Calculated properties

formula, case, functional, remark, result
Ir(acac)(CO)₂* → Ir(CO)₂* + acac* (acac = acetylacetonate) on Ir(211) with a preadsorbed CH₃ layer of 6.6 per nm², "1.82 nm² cell, acac: acetylacetonate", harmonic transition-state theory on optB88-vdW//rev-vdW-DF2, "the same calculation in rev-vdW-DF2 missed its lab check on clean surfaces' barriers; may be too fast, as any rise to the separated fragments isn't counted", "log10 of the forward rate constant in s⁻¹ (200 °C) 11.8; log10 of the forward rate constant in s⁻¹ (300 °C) 12.1; log10 of the forward rate constant in s⁻¹ (400 °C) 12.4; log10 of the reaction probability per collision from the gas (300 °C, if the layer doesn't block it) 0.0"
CH₃OH* decomposition to CH₂OH* + H* over Rh(111) in the presence of coadsorbed ethylcyclopentadienyl (EtCp) at 1.9 nm⁻², 1.57 nm² surface supercell, harmonic transition-state theory on r2SCAN+rVV10//rev-vdW-DF2, the same calculation in rev-vdW-DF2 missed its lab check on clean surfaces' barriers; the slab's lower magnetic state isn't used, "log10 of the forward rate constant in s⁻¹ (200 °C) 3.9; log10 of the forward rate constant in s⁻¹ (300 °C) 5.3; log10 of the forward rate constant in s⁻¹ (400 °C) 6.2; log10 of the backward rate constant in s⁻¹ (300 °C, per site at unit coverages) 4.3; log10 of the reaction probability per collision from the gas (300 °C, if the layer doesn't block it) -4.5"
dissociation of adsorbed HI into adsorbed H and I on the Si-terminated (112) surface of tetragonal WSi₂ at an initial chlorine coverage of 4.8 atoms/nm², 1.24 nm² surface supercell, harmonic transition-state theory on RPBE//rev-vdW-DF2, "the reactant is unbound in this method, so this means little", log10 of the forward rate constant in s⁻¹ (200 °C) 7.5; log10 of the forward rate constant in s⁻¹ (300 °C) 8.3; log10 of the forward rate constant in s⁻¹ (400 °C) 8.9
reaction ScCp3* → ScCp2* + (Cp)* on Al/Sc-terminated Al3Sc(111) precovered with 6.9 H per nm², 2.03 nm² surface supercell, harmonic transition-state theory on RPBE//rev-vdW-DF2, "the surface itself rearranges; the search may have missed a lower arrangement of the layer; only an estimate, as no saddle converged; may be too fast, as any rise to the separated fragments isn't counted", log10 of the forward rate constant in s⁻¹ (200 °C) 5.4; log10 of the forward rate constant in s⁻¹ (300 °C) 6.6; log10 of the forward rate constant in s⁻¹ (400 °C) 7.5